Computed values

Crystal	Space group	System	Theory	Remark	Result
triclinic Ni6Au2Sn4BiSb	P1, #1	-	DFT-PBEsol	-	density of states within about 0.4 eV of the Fermi energy 0.503 states/eV per atom; frequency of the highest optical mode at Γ in the computed cell 248.8 cm⁻¹; energy relative to the composition-weighted average of Ni3AuSn2Sb and Ni3AuSn2Bi in their Cm forms 0.558 meV per atom
Y3ScO6	R-3	Ge substituting for Sc (site 1 of 2), 1 in 4	DFT-r2SCAN	-	substitution energy E_sub 7.4 eV
tetragonal disilicon carbide (Si2C)	I41/amd, #141	(110) face, 4.6 Å thick film	DFT-PBEsol	-	electron affinity (EA) 5.2 eV
tetragonal Ba8Ca	I4/mmm, #139	-	HSE12s	-	theoretical band gap 0.0 eV
orthorhombic ordered In0.2Al0.8P0.4As0.6	Imm2, #44	-	DFT-HSE06	-	theoretical min. direct gap 1.909 eV; hole conductivity effective mass (directional harmonic mean) 0.299 m_0
tetragonal Mg2Rh2Al	P4/mbm, #127	-	optB86b-vdW	-	density of states within about 0.4 eV of the Fermi energy 0.282 states/eV per atom
monoclinic AlIn3Ga2Te6	Cm, #8	-	AM05	doubtful: it includes the strain energy of another functional's geometry	energy relative to the composition-weighted average of In2GaTe3 and Al2GaTe3 in their C2/m forms -1.330 meV per atom
trigonal HfMoAs	P31m, #157	-	DFT-r2SCAN	-	a-axis length 7.087 angstrom; c-axis lattice parameter 3.475 angstrom
cubic Ta4AlS8	F-43m, #216	-	DFT-r2SCAN	-	E_form -1.2 eV atom⁻¹
NbNi5	F-43m	Au substituting for Ni (16-fold site), 20% Au	DFT-r2SCAN	-	density of states within about 0.4 eV of the Fermi energy 0.719 states/eV per atom
triclinic AgSnF6	P-1, #2	neutral vacant Ag site, vs. pure elements, 32 atoms/cell	DFT-HSE06	doubtful: it includes the strain energy of another functional's geometry	defect formation energy 3.7 eV
monoclinic Hf2ZrS4Te2	C2/m, #12	two-dimensional structure, 1-layer-thick film	rVV10	-	E_form -1.3 eV atom⁻¹